Computed values

r2SCAN+U gives TaNiCa₂O₆ [No. 11] a ρλ figure of merit along the worst transport axis of 68.3 ×10⁻¹⁶ Ω m² and a current spin polarization of 100 %.

DFT-r2SCAN gives Sc₄AsS₄ [No. 87] a ρλ figure of merit along the worst transport axis of 31.7 ×10⁻¹⁶ Ω m².

DFT-r2SCAN gives Zn₄Au₃AgBa₂ [No. 115] a ρλ figure of merit along the worst transport axis of 24.8 ×10⁻¹⁶ Ω m².

DFT-r2SCAN gives Ag3Zn7Al [P3m1] a ρλ figure of merit along the worst transport axis of 12.4 ×10⁻¹⁶ Ω m².

DFT-r2SCAN gives GaTa₄Si [No. 124] a ρλ figure of merit along the worst transport axis of 25.3 ×10⁻¹⁶ Ω m².

DFT-r2SCAN predicts that In₅Pt₂Mg₄ [No. 10] has a ρλ figure of merit along the worst transport axis of 18.8 ×10⁻¹⁶ Ω m².

DFT-r2SCAN predicts that LaYCu3 [Cmcm] has a ρλ figure of merit along the worst transport axis of 22.9 ×10⁻¹⁶ Ω m².

DFT-r2SCAN gives In₄AgLa₅ [No. 123] a ρλ figure of merit along the worst transport axis of 32.3 ×10⁻¹⁶ Ω m² and a current spin polarization of -6 %.